- an extra Au atom in amorphous NbN, relaxed from the largest voids, mean over sites: r2SCAN meta-GGA (remark: this method missed its lab check; a learned potential made the glass; the glass settled further at some sites; single hops understate the barrier to diffusion) lowest single-hop migration barrier 2.27 eV, solution energy at the saddle point of the lowest-barrier hop, relative to bulk Au 3.81 eV
- (001) facet of monoclinic-phase HfO2, fluorinated to 7.6 bridging F per nm², surface Hf atom (bonded to 3 O and 2 F, and to F of the adsorbate; 1.2 Å below the adsorbate-free surface's top heavy atom) beside reacted NF3 (split into NO (with O from the slab, with no bond to the surface) and 3 × F (on Hf)), surface coverage 0.95 nm⁻²: r2SCAN ΔSCF on r2SCAN+rVV10 geometries (remark: its lab check passed, but had no case like this; one of several forms of this termination; the surface is metastable, as it has a lower form; other products may be lower; less sure for a transition metal in a compound) ΔBE(Hf 4f7/2) vs. the substrate peak 1.01 eV, Hf 4f7/2 initial-state shift vs. the substrate line 0.60 eV, final-state (screening) contribution to the Hf 4f7/2 binding energy shift from the substrate line 0.41 eV
- bare Al(111), ordered monolayer of the phosphonic acid C10H6F17O3P (R-PO(OH)2 → RPO3* + H2, R = 1H,1H,2H,2H-perfluorodecyl), 3.63 molecules per nm², 1 per cell: rev-vdW-DF2 number of gauche defects in the tails 0 per cell, avg. no. of bonds to substrate 3 per molecule, mean bonding distance between oxygen in the molecule and aluminum in the surface 1.86 Å
- amorphous In-Ga-Zn oxide (In:Ga:Zn = 5:1:6), Zn atom (bonded to 4 O; 3.05 Å from the defect) at an O vacancy (charge 0; the missing O was bonded to 2 In and 2 Zn; nearest metals In at 1.7 Å, Zn at 1.7 Å, In at 2.4 Å, Zn at 2.7 Å and Zn at 3.1 Å): HSE06 on r2SCAN geometries (remark: such values missed their lab check; a learned potential made the glass) ⁶⁷Zn NQCC (C_Q) 12.6 MHz
- gallium zinc oxide (amorphous, 1 Ga per 2 Zn), O atom (bonded to 2 Ga and 1 Zn; 2.49 Å from the defect) at interstitial H (charge -1; as a hydroxyl; nearest metals Ga at 2.3 Å, Ga at 2.5 Å, Ga at 2.5 Å, Zn at 3.0 Å and Zn at 3.5 Å): r2SCAN meta-GGA (remark: such values missed their lab check; a learned potential made the glass; metals trap two of the electrons, and in HSE06 such forms are almost never as stable as charge +1) electric quadrupole coupling constant C_Q of the O-17 nucleus 6.06 MHz, quadrupolar asymmetry 0.46
- amorphous InGaZnO_x (In/Ga/Zn molar ratio 1/3/6), O vacancy holding one H (charge 0; as H on metal; the missing O was bonded to 1 Ga and 3 Zn; nearest metals Zn at 1.8 Å, Zn at 2.0 Å, Ga at 2.2 Å, Zn at 2.5 Å and Zn at 3.2 Å): LAK on r2SCAN geometries (remark: not checked against measurements; a learned potential made the glass; this form is never the stable one in HSE06) RMS field spread σ_B of the whole In, Ga and H EPR hyperfine pattern about its center of gravity 93.5 mT, RMS field spread σ_B of the whole In, Ga and H EPR hyperfine pattern about its center of gravity (largest single-nucleus contribution excluded) 8.4 mT, participation ratio (PR) of the spin density as a fraction of a roughly 150-atom cell 0.041
- cubic boron arsenide, Be substituting for B neighboring an interstitial H atom (Be_B–H_i), Cs geometry, charge q = 0: r2SCAN meta-GGA bond length r(H–Be) at the defect centre (64-site cell, one-point Brillouin-zone sampling) 1.385 Å, net spin magnetic moment 0 μ_B
- EtSH adsorbed on bare TaC(100), coverage 0.78 per nm², intact: r2SCAN+rVV10 substrate deformation energy E_def,sub 0.10 eV, adsorbate contribution to the deformation energy 0.04 eV, interaction energy between the deformed adsorbate and the deformed surface -1.25 eV, non-local dispersion part of the adsorption energy -0.36 eV
- clean MgO(100) surface, ordered monolayer of the amine C18H39N (R-NH2 → RNH2*, R = octadecyl), 1-molecule cell, 3.79 molecules/nm²: rev-vdW-DF2 number of gauche defects in the tails 0 per cell, avg. no. of bonds to substrate 1 per molecule, N_ads–Mg_surf bond distance 2.28 Å
- short-circuited capacitor of tetragonal P4mm PbZr0.5Ti0.5O3(001) with Co-terminated CoAl(001) electrodes, 17 cation planes thick, ending in PbO, ordered alloy, CsCl-type CoAl strained to fit the film, abrupt single-domain model, planes counted from the interface that the polarization points away from: r2SCAN+rVV10 (remark: not checked against measurements) DOS at the Fermi level in cation layer 7 2.7e-05 per eV per cation, DOS at the Fermi level in cation layer 8 2e-06 per eV per cation, DOS at the Fermi level in cation layer 9 6.9e-06 per eV per cation, DOS at the Fermi level in cation layer 10 2.3e-06 per eV per cation, DOS at the Fermi level in cation layer 11 4.1e-05 per eV per cation, DOS at the Fermi level in cation layer 12 6.8e-05 per eV per cation
- the aqueous cleavage of the Si-N bond of Si(CH3)2(NH2)-NHSiH3 (a cluster model of SiCN) by HO2⁻ (keeping its O-O bond), 3 further explicit waters, etchant at 1 mol/L, associative path: PBE0-D3(BJ)/SMD//B3LYP-D4 (remark: this method missed its lab check; ωB97M-V's Si-N barriers are far below those from measured etch rates) effective activation Gibbs energy at 25 °C (maximum rise above the lowest preceding minimum, reactants included) 76.0 kJ/mol, log₁₀(k_TST/s⁻¹) per bond (25 °C, [etchant] = 1 M) -0.5
- oxygen-doped c-BN (F-43m) (O on 1.56% of N sites, 1.3×10²¹ O atoms per cm³), neutral dopants in a periodic supercell, undoped r2SCAN lattice parameters, without SOC: TASK on r2SCAN geometries (remark: not checked against measurements) Bloch character of the unfolded band at the Fermi energy 70 %, relative O weight in the band's Fermi-surface states 5.5 %, band weight on replaced host atom (undoped, at FS) 0.6 %
- homogeneous gas-phase protolytic reaction between RuClF4 and HCl producing RuCl2F3 and HF: ωB97X-D3(BJ) length of the newly formed Ru–Cl bond in the first product 2.20 Å, MBO(Ru–Cl) for the new bond in the first product 1.15, first product's Hirshfeld charge on ruthenium 0.82 e, length of the newly formed H–F bond in the second product 0.93 Å, Mayer bond order (MBO) of the newly formed H–F bond in the second product 0.97
- γ-InSe (R3m) with 6.25 % of the In atoms substituted by Zn, i.e. 1.1×10²¹ Zn per cm³, bulk vdW solid, neutral dopant array, site coordinated by 3 Se plus 1 In in the lower half of the layer (z), undoped-host lattice parameters from r2SCAN+rVV10, site point group 3m, SOC off: LAK on r2SCAN+rVV10 geometries (remark: not checked against measurements; another form is close in energy, and other methods may prefer it) proportion of the CBM wavefunction residing on Zn 1.2 %, conduction band edge spin splitting (minority minus majority) 0.014 eV
- clean TiN(100) surface, ordered monolayer of the phosphonic acid C11H26NO3P (R-PO(OH)2 → RPO3H* + ½ H2, R = 11-aminoundecyl), 1-molecule cell, 3.74 molecules/nm²: rev-vdW-DF2 (remark: this kind of calculation missed its lab check) SAM thickness (uncoated surface's top atom to molecules' top atom, H atoms excluded) 12.7 Å
- GaP (gallium phosphide), F substituting for P (F_P): DD-RSH-CAM (remark: a charge may not be stable; a further charge may be stable) lowest stable defect charge state -2 e